Computed values

Compound & Symmetry & Method & Result \\
\hline
Co-Pt-Sn compound Co$_{2}$PtSn$_{4}$ & R$\bar{3}$m, no. 166 & r²SCAN & mean Bader charge (Co) -0.37 e; mean Bader charge (Pt) -1.07 e; mean Bader charge (Sn) 0.45 e \\
C$_{17}$H$_{9}$Cl$_{2}$NO$_{3}$Zn & P$\bar{1}$, no. 2 & r2SCAN+rVV10 & mean Bader charge (N) -1.35 e; mean Bader charge (H) 0.11 e; mean Bader charge (Zn) 1.23 e; mean Bader charge (C) 0.23 e; mean Bader charge (O) -1.14 e; mean Bader charge (Cl) -0.67 e \\
Sc-Cu compound Sc$_{3}$Cu & Pnma, no. 62 & r²SCAN & mean Bader charge (Sc) 1.13 e; mean Bader charge (Cu) -2.83 e \\
calcium indium antimonide (Ca$_{11}$InSb$_{9}$) & Iba2, no. 45 & r2SCAN+rVV10 & mean Bader charge (Ca) 1.39 e; mean Bader charge (In) 0.14 e; mean Bader charge (Sb) -1.72 e \\